First-principles data

Compound  System  Theory  Remark  net charge of the molecule from Bader analysis [e]  Longest intramolecular bond length [Å]  Displacement of the most displaced atom of the amorphous host [Å]  ΔE_strain of the amorphous host [eV]
amorphous Si2N2O  one H2O molecule, at one cell's bottleneck, in a ring of 6 Si, 3 N and 3 O atoms, centred 1.4 Å from the nearest atom of the undisturbed glass, closest contact H to O 1.47 Å, at the transition state  r2SCAN+rVV10  a learned potential made the glass; for the intact gas, which may also react with the glass  -0.08  1.005  0.80  2.69